{"compound": "C2H6Cu", "space_group": "P2_1/c", "method": "r2SCAN+D3(BJ)", "mass density [g/cm^3]": 2.322, "average nearest-neighbor distance [Å]": 1.189, "lattice constant a [Å]": 3.751, "cell length b [Å]": 5.972, "unit cell dimension c [Å]": 6.391, "β angle of the conventional unit cell [deg]": 110.8}
{"compound": "C26H10F4S4", "space_group": "P2_1/c", "method": "rev-vdW-DF2", "computed bandgap [eV]": 1.85}
{"compound": "Nb7Cu", "space_group": "I4/mmm", "method": "PET-OMat-S (machine-learned potential)", "C44 [GPa]": 13.17, "isotropic Poisson ratio (VRH)": 0.429, "polycrystalline longitudinal elastic wave velocity vl [km/s]": 4.777, "transverse acoustic velocity vT in polycrystalline form [km/s]": 1.687, "θD from elastic constants [K]": 219.1}
{"compound": "Y2ReRu2", "space_group": "Immm", "method": "HSE12", "cell volume per atom [Å³ per atom]": 20.0}
{"compound": "GaTa2Cl6", "space_group": "C2/m", "system": "-1.5% (001) biaxial strain", "method": "rev-vdW-DF2", "DOS within ~0.2 eV of EF [states/eV per atom]": 0.178, "strain-induced change in total energy [meV atom⁻¹]": 3.198, "mean biaxial stress (tension positive) [GPa]": -1.251}
{"compound": "CdAuF5", "space_group": "P-1", "method": "rVV10", "average electron effective mass [mₑ]": 3.01}
{"compound": "fluorite-type silica", "method": "PBEsol", "relative energy E_rel (reference: P1 structure) [meV atom⁻¹]": 1086}
{"compound": "Cu2SrSiTe4", "space_group": "I222", "method": "MS2", "remark": "doubtful: it includes the strain energy of another functional's geometry", "ΔEf [eV/atom]": -0.40}